Computed values

With r2SCAN+U, we obtain for GaCrWO6 (space group P-421m) a mass per unit volume of 7.14 g/cc and a ΔE vs. competing phases of 17 meV atom⁻¹.
With DFT-r2SCAN, we obtain for NaAsTe₂ (space group No. 166) a mass per unit volume of 5.11 g/cc, a ΔE vs. competing phases of 51 meV atom⁻¹ and a cohesive energy per atom of 2.53 eV atom⁻¹.